Calculated properties

At the rev-vdW-DF2 level, SiH$_{4}$ on O-precovered Ru(0001) (quarter monolayer, hcp hollows, 2×2 periodicity) (coverage 0.99 per nm², reacted: split into SiH2 (on Ru) and 2 × H (on Ru), 2 Si-H bonds opened) shows a shortest bond from adsorbate Si to surface Ru of 2.34 Å.
At the rev-vdW-DF2 level, SiCH3 on CsCl-type RuSi(110) terminated by both Ru and Si shows a shortest bond from adsorbate Si to surface Ru of 2.32 Å, a shortest bond from adsorbate Si to surface Si of 2.62 Å, a C-H bond length within the adsorbate of 1.10 Å and a C-Si bond length within the adsorbate of 1.87 Å.